{"compound": "Ir3Ru", "space_group": "#221", "system": "Fe replacing Ir, 1 out of 24", "method": "r²SCAN", "a [angstrom]": 3.823, "avg. dopant–NN distance (12 neighbors) [angstrom]": 2.700, "ΔV/V (per-atom volumes) [%]": -0.314}
{"compound": "Sr6SeTe5", "space_group": "C2/m", "system": "(010) surface, 20.8 Å film", "method": "r²SCAN", "ionization energy [eV]": 4.41}
{"compound": "AlB2-type CrB2", "space_group": "P6/mmm", "system": "P substituting for B, 6.25% P", "method": "optB88-vdW", "DOS within ~0.4 eV of E_F [states/eV per atom]": 0.676, "spin polarization P close to the Fermi level [%]": 41.09, "cell spin magnetic moment [μ_B]": 12.99, "maximum local spin moment [μ_B]": 1.646}
{"compound": "BeHSbSr", "space_group": "#156", "method": "HSE06", "calculated largest E_g near the Fermi energy [eV]": 2.013, "calculated HOMO-LUMO gap [eV]": 2.013}
{"compound": "Ni2Pt2Al3Si5", "space_group": "Fmm2", "method": "r2SCAN+rVV10", "remark": "doubtful: it includes the strain energy of another functional's geometry", "heat of formation [eV atom⁻¹]": -0.61}
{"compound": "SSe7TaW3", "space_group": "#8", "method": "r²SCAN", "remark": "doubtful: the cell's symmetry or starting geometry may have kept it from a lower structure", "DOS within ~0.4 eV of E_F [states/eV per atom]": 0.247}
{"compound": "Co6FeGa4Mn", "space_group": "#139", "method": "PBEsol", "FeCo3Ga2–MnCo3Ga2 mixing energy (P4/mmm endmembers as reference) [meV atom⁻¹]": -2.235}
{"compound": "CaZr5N6", "space_group": "C2/m", "system": "(010) surface, 14.6 Å film", "method": "PET-MAD-S 1.6 (machine-learned potential)", "surface energy σ [J m-2]": 3.30}
{"compound": "Cd4HgS4Se", "space_group": "#44", "system": "(010) surface plane, film 8.3 angstroms in thickness", "method": "HSE06", "surface energy σ [J m-2]": 0.33}
{"compound": "Sc2BiSbO8", "space_group": "Cmmm", "method": "LDA", "remark": "doubtful: it includes the strain energy of another functional's geometry", "heat of formation [eV atom⁻¹]": -2.53}
{"compound": "C3N3Ti5V", "space_group": "#6", "system": "P replacing N (next to 5 Ti and 1 V), 1 out of 6", "method": "HSE06", "substitutional energy [eV]": 3.38}
{"compound": "CrMo4W4", "space_group": "#69", "system": "(010) surface plane, film 4.7 angstroms in thickness", "method": "r²SCAN", "surface energy σ [J m-2]": 3.61}
{"compound": "Cd6S5Se", "space_group": "#157", "system": "neutral Cd vacancy defect (site 2 of 3), 36 atoms per supercell", "method": "HSE06", "calculated largest E_g near the Fermi energy [eV]": 1.537, "maximum local spin moment [μ_B]": 0.434}
{"compound": "CaCr2O8Sr", "space_group": "#119", "method": "SG4", "effective mass of electrons [mₑ]": 1.36}
{"compound": "Mg2ZnO3", "space_group": "Cmmm", "system": "(010) surface, 6.4 Å film", "method": "PBEsol", "EA [eV]": 3.10}
{"compound": "Al7As4GaSb4", "space_group": "#160", "system": "S replacing Sb (site 2 of 4), 1 out of 12", "method": "TM", "remark": "doubtful: it includes the strain energy of another functional's geometry", "substitutional energy [eV]": -0.19}
{"compound": "Ge2Sc", "space_group": "#63", "system": "(100) surface plane, film 3.9 angstroms in thickness", "method": "LDA", "DOS within ~0.2 eV of E_F [states/eV per atom]": 0.933}
{"compound": "Nb6Ru7Ta", "space_group": "#2", "system": "Hf replacing Nb (8-fold site), 1 out of 12", "method": "PBEsol", "DOS within ~0.4 eV of E_F [states/eV per atom]": 0.518}
{"compound": "Sc5Ag4Zn", "space_group": "P4/mmm", "method": "MACE-MPA-0 (machine-learned potential)", "V/N [Å3/atom]": 20.1}
{"compound": "Pt3Rh", "space_group": "#123", "system": "(110) surface plane, film 3.9 angstroms in thickness", "method": "TASK", "calculated bandgap [eV]": 0.00}
{"compound": "Hf3Si2", "space_group": "#127", "method": "PBEsol", "DOS within ~0.4 eV of E_F [states/eV per atom]": 0.641}
{"compound": "Ni3Pt4Sn", "space_group": "#139", "system": "(100) surface plane, film 9.7 angstroms in thickness", "method": "r²SCAN", "remark": "doubtful", "surface energy σ [J m-2]": 1.91}
{"compound": "Au2Ge2MgSr", "space_group": "#12", "system": "In replacing Au, 1 out of 8", "method": "r2SCAN+rVV10+SOC", "DOS within ~0.4 eV of E_F [states/eV per atom]": 0.370}
{"compound": "CsIO6Ti", "space_group": "#149", "system": "(11-20) surface plane, film 5.2 angstroms in thickness", "method": "HSE06", "ionization energy [eV]": 7.89}